ScMn₆GaGe₅ (P-6m2)
functional: LDA
N(E) within ~0.4 eV of E_F: 0.737 states/eV per atom
spin polarization around the Fermi energy: 25.71 %
maximum spin magnetic moment on a single atom: 1.834 μB